[LAK on r2SCAN geometries] amorphous multicomponent oxide with In, Ga and Zn cations in a mole ratio of 5:1:3, In atom (neighbours O at 2.11, 2.13, 2.15, 2.29, 2.31 and 2.36 Å; nearest metal Ga at 3.02 Å; 2.77 Å from the defect) at interstitial H (charge +1; as a hydroxyl; nearest metals Zn at 2.4 Å, In at 2.7 Å, Ga at 2.8 Å, In at 2.8 Å and Zn at 3.0 Å) (remark: such values missed their lab check, which had only other elements; a learned potential made the glass): ¹¹⁵In nuclear quadrupole coupling constant (C_Q) = 130 MHz, quadrupolar asymmetry parameter ηQ = 0.52
[r2SCAN with semicore states] amorphous indium gallium oxide with an atomic In:Ga ratio of 3:1, In atom (bonded to 5 O at 2.09 to 2.27 Å), defect-free, quenched sample 1 (remark: such values missed their lab check, which had only other elements; a learned potential made the glass): ¹¹⁵In nuclear quadrupole coupling constant (C_Q) = -198 MHz
[HSE06 on r2SCAN geometries] amorphous indium zinc oxide with an atomic In:Zn ratio of 1:3, In atom (bonded to 6 O; 3.64 Å from the defect) at an O vacancy holding one H (charge -1; as H on metal; the missing O was bonded to 3 In and 1 Zn; nearest metals In at 1.7 Å, Zn at 2.0 Å, Zn at 2.2 Å, Zn at 2.7 Å and Zn at 3.0 Å) (remark: such values missed their lab check, which had only other elements; a learned potential made the glass; it may ionize in a larger cell; metals trap two of the electrons, and in HSE06 such forms are almost never as stable as charge +1): ¹¹⁵In nuclear quadrupole coupling constant (C_Q) = 320 MHz
[LAK on r2SCAN geometries] low-density non-crystalline InGaZnO4 (mass density 5.53 g/cm³), In atom (bonded to 4 O; 3.59 Å from the defect) at interstitial H (charge -1; as H on metal; nearest metals In at 1.8 Å, In at 2.3 Å, Ga at 3.2 Å, Zn at 3.5 Å and Ga at 3.5 Å) (remark: such values missed their lab check, which had only other elements; a learned potential made the glass; usually not the lowest form at this charge): ¹¹⁵In nuclear quadrupole coupling constant (C_Q) = 174 MHz
[HSE06 on r2SCAN geometries] amorphous multicomponent oxide with In, Ga and Zn cations in a mole ratio of 2:1:1, In atom (with a share of the trapped electrons; neighbours O at 2.10, 2.17, 2.24 and 2.35 Å; nearest metal In at 2.91 Å; 3.29 Å from the defect) at interstitial H (charge -1; as a hydroxyl; nearest metals Zn at 2.4 Å, Ga at 2.9 Å, In at 2.9 Å, In at 2.9 Å and In at 3.0 Å) (remark: such values missed their lab check, which had only other elements; a learned potential made the glass; it may ionize in a larger cell; metals trap two of the electrons, and in HSE06 such forms are almost never as stable as charge +1): ¹¹⁵In nuclear quadrupole coupling constant (C_Q) = -125 MHz, quadrupolar asymmetry parameter ηQ = 0.61
[HSE06 on r2SCAN geometries] amorphous multicomponent oxide with In, Ga and Zn cations in a mole ratio of 10:1:1, In atom (bonded to 5 O; 3.61 Å from the defect) at an O vacancy (charge 0; the missing O was bonded to 3 In; nearest metals In at 1.3 Å, In at 1.9 Å, In at 2.5 Å, In at 3.6 Å and In at 3.6 Å) (remark: such values missed their lab check, which had only other elements; a learned potential made the glass; includes a lasting rearrangement of the glass): ¹¹⁵In nuclear quadrupole coupling constant (C_Q) = -257 MHz
[LAK on r2SCAN geometries] amorphous multicomponent oxide with In, Ga and Zn cations in a mole ratio of 3:2:1, In atom (bonded to 4 O; to 5 O without the defect; 3.03 Å from the defect) at an O vacancy holding two H (charge +2; as one H on metal and a hydroxyl; the missing O was bonded to 2 In, 1 Ga and 1 Zn; nearest metals Ga at 1.9 Å, Zn at 2.4 Å, In at 2.7 Å, In at 3.0 Å and In at 3.7 Å) (remark: such values missed their lab check, which had only other elements; a learned potential made the glass): ¹¹⁵In nuclear quadrupole coupling constant (C_Q) = -193 MHz
[r2SCAN with semicore states] amorphous multicomponent oxide with In, Ga and Zn cations in a mole ratio of 1:2:1, In atom (bonded to 5 O at 2.06 to 2.23 Å), defect-free, quenched sample 1 (remark: such values missed their lab check, which had only other elements; a learned potential made the glass): ¹¹⁵In nuclear quadrupole coupling constant (C_Q) = -228 MHz
[HSE06 on r2SCAN geometries] amorphous In-Ga-Zn oxide (In:Ga:Zn = 3:1:1), In atom (bonded to 5 O; 3.47 Å from the defect) at interstitial H (charge -1; as H on metal; nearest metals Zn at 1.7 Å, In at 1.9 Å, Zn at 2.3 Å, In at 2.7 Å and In at 3.3 Å) (remark: such values missed their lab check, which had only other elements; a learned potential made the glass; usually not the lowest form at this charge; includes a lasting rearrangement of the glass): ¹¹⁵In nuclear quadrupole coupling constant (C_Q) = 213 MHz
[r²SCAN] amorphous multicomponent oxide with In, Ga and Zn cations in a mole ratio of 2:1:2, In atom (bonded to 5 O; 3.00 Å from the defect) at interstitial H (charge -1; as H on metal; nearest metals In at 1.8 Å, Zn at 1.8 Å, In at 3.0 Å, Zn at 3.1 Å and Zn at 3.2 Å) (remark: such values missed their lab check, which had only other elements; a learned potential made the glass; usually not the lowest form at this charge): ¹¹⁵In nuclear quadrupole coupling constant (C_Q) = -181 MHz, quadrupolar asymmetry parameter ηQ = 0.78
[r2SCAN with semicore states] amorphous multicomponent oxide with In, Ga and Zn cations in a mole ratio of 3:1:2, In atom (bonded to 5 O at 2.11 to 2.31 Å), defect-free, quenched sample 5 (remark: such values missed their lab check, which had only other elements; a learned potential made the glass): ¹¹⁵In nuclear quadrupole coupling constant (C_Q) = -174 MHz
[LAK on r2SCAN geometries] amorphous indium zinc oxide with an atomic In:Zn ratio of 1:1, In atom (with a share of the trapped electrons; neighbours O at 2.18, 2.26, 2.26, 2.34 and 2.43 Å; nearest metal In at 2.80 Å; 2.59 Å from the defect) at interstitial H (charge -1; as a hydroxyl; nearest metals In at 2.6 Å, In at 2.6 Å, Zn at 2.7 Å, In at 2.7 Å and Zn at 2.7 Å) (remark: such values missed their lab check, which had only other elements; a learned potential made the glass; the structure isn't a minimum in HSE06; it may ionize in a larger cell; metals trap two of the electrons, and in HSE06 such forms are almost never as stable as charge +1; includes a lasting rearrangement of the glass): ¹¹⁵In nuclear quadrupole coupling constant (C_Q) = 290 MHz, quadrupolar asymmetry parameter ηQ = 0.18
[HSE06 on r2SCAN geometries] amorphous multicomponent oxide with In, Ga and Zn cations in a mole ratio of 4:1:1, In atom (bonded to 6 O; 3.96 Å from the defect) at interstitial H (charge -1; as a hydroxyl; nearest metals In at 2.5 Å, Zn at 2.6 Å, In at 2.7 Å, In at 2.7 Å and In at 3.0 Å) (remark: such values missed their lab check, which had only other elements; a learned potential made the glass; it may ionize in a larger cell; metals trap two of the electrons, and in HSE06 such forms are almost never as stable as charge +1; the sign means little, as η is near 1): ¹¹⁵In nuclear quadrupole coupling constant (C_Q) = 145 MHz
[r2SCAN with semicore states] amorphous In-Ga oxide (In:Ga = 1:2), In atom (bonded to 5 O at 2.05 to 2.28 Å), defect-free, quenched sample 1 (remark: such values missed their lab check, which had only other elements; a learned potential made the glass): ¹¹⁵In nuclear quadrupole coupling constant (C_Q) = -233 MHz
[r²SCAN] amorphous In-Ga-Zn oxide (In:Ga:Zn = 5:1:6), In atom (with a share of the trapped electrons; neighbours O at 2.14, 2.27, 2.34 and 2.42 Å; nearest metal Zn at 2.84 Å; 1.57 Å from the defect) at an O vacancy holding one H (charge -1; as H on metal; the missing O was bonded to 2 In and 2 Zn; nearest metals In at 1.6 Å, In at 1.9 Å, In at 2.5 Å, Zn at 2.5 Å and Zn at 2.8 Å) (remark: such values missed their lab check, which had only other elements; a learned potential made the glass; it may ionize in a larger cell; metals trap two of the electrons, and in HSE06 such forms are almost never as stable as charge +1; includes a lasting rearrangement of the glass): ¹¹⁵In nuclear quadrupole coupling constant (C_Q) = -218 MHz, quadrupolar asymmetry parameter ηQ = 0.72
[HSE06 on r2SCAN geometries] amorphous indium zinc oxide with an atomic In:Zn ratio of 2:1, In atom (bonded to 5 O; 3.06 Å from the defect) at interstitial H (charge +1; as a hydroxyl; nearest metals In at 2.6 Å, Zn at 2.6 Å, In at 2.7 Å, In at 3.1 Å and In at 3.2 Å) (remark: such values missed their lab check, which had only other elements; a learned potential made the glass; includes a lasting rearrangement of the glass): ¹¹⁵In nuclear quadrupole coupling constant (C_Q) = 276 MHz